LAK on r²SCAN geometries predicts that an O atom (bonded to 3 In and 1 Ga; 2.59 Å from the defect) at an O vacancy holding one H (charge -1; as H on metal; the missing O was bonded to 1 In, 2 Ga and 1 Zn; nearest metals Ga at 1.6 Å, Ga at 1.6 Å, Zn at 2.1 Å, In at 2.1 Å and In at 3.7 Å) in amorphous oxide with a metal composition of In:Ga:Zn = 2:1:1 (remark: such values missed their lab check; a learned potential made the glass; it may ionize in a larger cell; metals trap two of the electrons, and in HSE06 such forms are almost never as stable as charge +1) has a quadrupole coupling C_Q of ¹⁷O of -2.75 MHz. r2SCAN gives an O atom (bonded to 1 Ga and 2 Zn at 1.82 to 2.00 Å) in amorphous Ga-Zn oxide (Ga:Zn = 1:1) (defect-free, quenched sample 8) (remark: such values missed their lab check; a learned potential made the glass) a quadrupole coupling C_Q of ¹⁷O of 5.49 MHz and a field-gradient asymmetry η of 0.33. LAK on r²SCAN geometries predicts that an O atom (bonded to 2 In and 1 Ga; 2.68 Å from the defect) at interstitial H (charge -1; as a hydroxyl; nearest metals In at 2.5 Å, In at 2.6 Å, In at 2.6 Å, Ga at 2.7 Å and Zn at 3.0 Å) in amorphous oxide with a metal composition of In:Ga:Zn = 5:1:3 (remark: such values missed their lab check; a learned potential made the glass; it may ionize in a larger cell; metals trap two of the electrons, and in HSE06 such forms are almost never as stable as charge +1) has a quadrupole coupling C_Q of ¹⁷O of 4.46 MHz. LAK on r²SCAN geometries gives an O atom (bonded to 4 In; 3.70 Å from the defect) at interstitial H (charge +1; as a hydroxyl; nearest metals Zn at 2.4 Å, Ga at 2.5 Å, In at 2.6 Å, In at 2.8 Å and In at 2.9 Å) in amorphous oxide with a metal composition of In:Ga:Zn = 4:1:1 (remark: such values missed their lab check; a learned potential made the glass) a quadrupole coupling C_Q of ¹⁷O of -2.26 MHz. LAK on r²SCAN geometries predicts that an O atom (bonded to 4 In; 3.83 Å from the defect) at an O vacancy holding one H (charge -1; as H on metal; the missing O was bonded to 3 In and 1 Ga; nearest metals In at 1.8 Å, Ga at 1.9 Å, In at 2.4 Å, In at 2.8 Å and In at 3.4 Å) in amorphous oxide with a metal composition of In:Ga:Zn = 10:1:1 (remark: such values missed their lab check; a learned potential made the glass; it may ionize in a larger cell; metals trap two of the electrons, and in HSE06 such forms are almost never as stable as charge +1) has a quadrupole coupling C_Q of ¹⁷O of 3.41 MHz. r2SCAN predicts that an O atom (bonded to 2 In, 1 Ga and 1 Zn; 3.32 Å from the defect) at an O vacancy with one H 2.6 Å away (charge -1; as H on metal; the missing O was bonded to 1 In, 1 Ga and 1 Zn; the metals nearest to the vacant site are In at 1.5 Å, Ga at 1.6 Å, Ga at 2.6 Å, Ga at 3.5 Å and Ga at 3.6 Å) in a-InGaZnO4 (remark: such values missed their lab check; a learned potential made the glass; the structure isn't a minimum in HSE06; metals trap two of the electrons, and in HSE06 such forms are almost never as stable as charge +1) has a quadrupole coupling C_Q of ¹⁷O of 1.24 MHz and a field-gradient asymmetry η of 0.55. r2SCAN gives an O atom (bonded to 3 In and 1 Ga at 2.03 to 2.23 Å) in amorphous oxide with a metal composition of In:Ga:Zn = 1:4:1 (sample 7, generated by quenching, no defect introduced) (remark: such values missed their lab check; a learned potential made the glass) a quadrupole coupling C_Q of ¹⁷O of 2.40 MHz and a field-gradient asymmetry η of 0.43. HSE06 on r²SCAN geometries predicts that an O atom (bonded to 4 Zn; 2.56 Å from the defect) at an O vacancy holding one H (charge +1; as H on metal; the missing O was bonded to 4 Zn; nearest metals Zn at 1.7 Å, Zn at 1.9 Å, Zn at 2.1 Å, Zn at 2.4 Å and Zn at 3.4 Å) in amorphous GaZnO_x (Ga/Zn = 1/2) (remark: such values missed their lab check; a learned potential made the glass) has a quadrupole coupling C_Q of ¹⁷O of 2.12 MHz. HSE06 on r²SCAN geometries gives an O atom (bonded to 2 Ga and 1 Zn; 3.07 Å from the defect) at an O vacancy holding two H (charge 0; as two H on metals; the missing O was bonded to 2 In, 1 Ga and 1 Zn; nearest metals In at 2.0 Å, In at 2.2 Å, Ga at 2.3 Å, Zn at 2.8 Å and Ga at 3.3 Å) in amorphous oxide with a metal composition of In:Ga:Zn = 3:1:2 (remark: such values missed their lab check; a learned potential made the glass; includes a lasting rearrangement of the glass) a quadrupole coupling C_Q of ¹⁷O of 5.89 MHz. LAK on r²SCAN geometries predicts that an O atom (bonded to 3 Ga; 3.04 Å from the defect) at an O vacancy (charge 0; the missing O was bonded to 1 In and 3 Ga; nearest metals Ga at 1.6 Å, Ga at 1.7 Å, Ga at 2.3 Å, In at 2.7 Å and Ga at 3.2 Å) in amorphous In-Ga oxide (In:Ga = 1:2) (remark: such values missed their lab check; a learned potential made the glass) has a quadrupole coupling C_Q of ¹⁷O of 5.21 MHz. r2SCAN predicts that an O atom (bonded to 1 In, 1 Ga and 1 Zn at 1.83 to 2.18 Å) in amorphous In-Ga-Zn oxide (In:Ga:Zn = 2:3:1) (defect-free, quenched sample 6) (remark: such values missed their lab check; a learned potential made the glass) has a quadrupole coupling C_Q of ¹⁷O of 5.95 MHz and a field-gradient asymmetry η of 0.33. LAK on r²SCAN geometries predicts that an O atom (bonded to 1 Ga and 3 Zn; 3.10 Å from the defect) at an O vacancy (charge 0; the missing O was bonded to 4 Zn; nearest metals Zn at 1.5 Å, Zn at 1.8 Å, Zn at 1.9 Å, Zn at 2.5 Å and Zn at 3.3 Å) in amorphous Ga-Zn oxide (Ga:Zn = 1:5) (remark: such values missed their lab check; a learned potential made the glass) has a quadrupole coupling C_Q of ¹⁷O of 3.63 MHz. LAK on r²SCAN geometries gives an O atom (bonded to 2 In and 2 Zn; 3.77 Å from the defect) at interstitial H (charge +1; as a hydroxyl; nearest metals Ga at 2.4 Å, In at 2.5 Å, Zn at 2.6 Å, Zn at 2.7 Å and In at 3.2 Å) in amorphous In-Ga-Zn oxide (In:Ga:Zn = 2:1:3) (remark: such values missed their lab check; a learned potential made the glass; includes a lasting rearrangement of the glass) a quadrupole coupling C_Q of ¹⁷O of -3.21 MHz. r2SCAN gives an O atom (bonded to 3 In and 1 Zn; 3.13 Å from the defect) at interstitial H (charge -1; as H on metal; nearest metals Zn at 1.7 Å, Zn at 1.8 Å, Zn at 2.4 Å, Zn at 3.0 Å and Zn at 3.3 Å) in amorphous InZnO_x (In/Zn = 1/3) (remark: such values missed their lab check; a learned potential made the glass; it may ionize in a larger cell; usually not the lowest form at this charge) a quadrupole coupling C_Q of ¹⁷O of 2.12 MHz and a field-gradient asymmetry η of 0.84. HSE06 on r²SCAN geometries predicts that an O atom (bonded to 2 In, 1 Ga and 1 Zn; 2.37 Å from the defect) at interstitial H (charge +1; as a hydroxyl; nearest metals In at 2.6 Å, In at 2.7 Å, In at 2.7 Å, Zn at 2.9 Å and Ga at 2.9 Å) in amorphous In-Ga-Zn oxide (In:Ga:Zn = 5:1:6) (remark: such values missed their lab check; a learned potential made the glass; includes a lasting rearrangement of the glass) has a quadrupole coupling C_Q of ¹⁷O of 4.00 MHz. HSE06 on r²SCAN geometries gives an O atom (bonded to 4 In; 3.71 Å from the defect) at an O vacancy holding one H (charge +1; as H on metal; the missing O was bonded to 2 In and 1 Ga; nearest metals Ga at 1.9 Å, In at 2.1 Å, In at 2.2 Å, In at 3.4 Å and In at 3.6 Å) in amorphous InGaO_x (In/Ga = 2/1) (remark: such values missed their lab check; a learned potential made the glass) a quadrupole coupling C_Q of ¹⁷O of 2.71 MHz. r2SCAN predicts that an O atom (bonded to 4 In; 3.76 Å from the defect) at an O vacancy holding two H (charge +2; as one H on metal and a hydroxyl; the missing O was bonded to 1 In and 3 Zn; nearest metals Zn at 1.7 Å, In at 1.9 Å, Zn at 2.2 Å, Zn at 2.7 Å and In at 3.3 Å) in amorphous InZnO_x (In/Zn = 1/2) (remark: such values missed their lab check; a learned potential made the glass) has a quadrupole coupling C_Q of ¹⁷O of 1.86 MHz and a field-gradient asymmetry η of 0.62. r2SCAN predicts that an O atom (bonded to 2 Ga and 1 Zn at 1.83 to 1.93 Å) in amorphous In-Ga-Zn oxide (In:Ga:Zn = 1:2:1) (defect-free, quenched sample 7) (remark: such values missed their lab check; a learned potential made the glass) has a quadrupole coupling C_Q of ¹⁷O of 5.65 MHz and a field-gradient asymmetry η of 0.54. r2SCAN gives an O atom (bonded to 3 In; to 3 In and 1 Zn without the defect; 3.74 Å from the defect) at an O vacancy (charge +2; the missing O was bonded to 1 In and 2 Zn; nearest metals In at 2.2 Å, Zn at 2.3 Å, Zn at 2.5 Å, In at 3.2 Å and In at 3.7 Å) in amorphous In-Zn oxide (In:Zn = 5:1) (remark: such values missed their lab check; a learned potential made the glass) a quadrupole coupling C_Q of ¹⁷O of 5.46 MHz and a field-gradient asymmetry η of 0.08. r2SCAN predicts that an O atom (bonded to 2 Ga and 1 Zn; to 3 Ga and 1 Zn without the defect; 2.59 Å from the defect) at an O vacancy (charge +2; the missing O was bonded to 2 Ga and 1 Zn; nearest metals Ga at 2.1 Å, Zn at 2.1 Å, Ga at 2.5 Å, Zn at 2.8 Å and Ga at 3.1 Å) in amorphous Ga-Zn oxide (Ga:Zn = 2:1) (remark: such values missed their lab check; a learned potential made the glass; includes a lasting rearrangement of the glass) has a quadrupole coupling C_Q of ¹⁷O of 5.65 MHz and a field-gradient asymmetry η of 0.18. r2SCAN predicts that an O atom (bonded to 2 In and 1 Ga; 3.87 Å from the defect) at an O vacancy (charge 0; the missing O was bonded to 1 In and 2 Ga; nearest metals Ga at 1.5 Å, In at 1.9 Å, Ga at 2.2 Å, Ga at 3.4 Å and Ga at 3.5 Å) in amorphous oxide with a metal composition of In:Ga:Zn = 3:2:1 (remark: such values missed their lab check; a learned potential made the glass) has a quadrupole coupling C_Q of ¹⁷O of 3.71 MHz and a field-gradient asymmetry η of 0.33. LAK on r²SCAN geometries gives an O atom (bonded to 4 In; 3.98 Å from the defect) at an O vacancy with one H 3.6 Å away (charge -1; as H on metal; the missing O was bonded to 3 In and 1 Ga; the metals nearest to the vacant site are Ga at 1.3 Å, In at 1.7 Å, In at 2.6 Å, In at 2.6 Å and In at 3.7 Å) in amorphous InGaO_x (In/Ga = 3/1) (remark: such values missed their lab check; a learned potential made the glass; metals trap two of the electrons, and in HSE06 such forms are almost never as stable as charge +1) a quadrupole coupling C_Q of ¹⁷O of 1.53 MHz. r2SCAN predicts that an O atom (bonded to 1 In, 1 Ga and 1 Zn; 2.98 Å from the defect) at an O vacancy holding two H (charge +2; as one H on metal and a hydroxyl; the missing O was bonded to 3 In and 1 Zn; nearest metals Zn at 1.9 Å, In at 2.1 Å, In at 2.2 Å, Ga at 3.7 Å and In at 3.8 Å) in amorphous oxide with a metal composition of In:Ga:Zn = 2:1:2 (remark: such values missed their lab check; a learned potential made the glass) has a quadrupole coupling C_Q of ¹⁷O of 4.36 MHz and a field-gradient asymmetry η of 0.83. r2SCAN predicts that an O atom (bonded to 1 Ga and 3 Zn at 1.86 to 2.07 Å) in amorphous oxide with a metal composition of In:Ga:Zn = 1:3:6 (sample 6, generated by quenching, no defect introduced) (remark: such values missed their lab check; a learned potential made the glass) has a quadrupole coupling C_Q of ¹⁷O of -2.20 MHz and a field-gradient asymmetry η of 0.88.